Simulation summary

According to DFT (LDA), ordered In0.4Al0.6Sb (R3m) (remark: doubtful: it includes the strain energy of another functional's geometry) has a formation energy per atom of -0.10 eV atom⁻¹.
According to PET-OMat-S (machine-learned potential), Ta2VCo2Mo (C2/m) has a formation energy per atom of -0.15 eV atom⁻¹.
At the DFT (LDA) level, RuCdF6 (R-3) shows a formation energy per atom of -2.25 eV atom⁻¹.
According to DFT (r2SCAN), In2Cu3Au (Amm2) has a formation energy per atom of -0.02 eV atom⁻¹.
According to GAM, Sc2LaCs3S6 (Cm) (remark: doubtful: it includes the strain energy of another functional's geometry) has a formation energy per atom of -1.42 eV atom⁻¹.
According to DFT (LDA), Mo2ZrS8 (P-3m1) has a formation energy per atom of -0.57 eV atom⁻¹.
According to DFT (r2SCAN), InLaTe (P4/nmm) has a formation energy per atom of -1.16 eV atom⁻¹.
At the DFT (r2SCAN) level, GaInSbAs (Cc) shows a formation energy per atom of -0.31 eV atom⁻¹.
According to SevenNet-0 (machine-learned potential), Ni2PtMo (Pmm2) has a formation energy per atom of -0.21 eV atom⁻¹.
According to MACE-MPA-0 (machine-learned potential), PtRh3La2 (R-3m) has a formation energy per atom of -0.82 eV atom⁻¹.
According to DFT (LDA), GaCuSTe (P-3m1) has a formation energy per atom of -0.12 eV atom⁻¹.
According to WC, SnSr2 (Fm-3m) has a formation energy per atom of -0.62 eV atom⁻¹.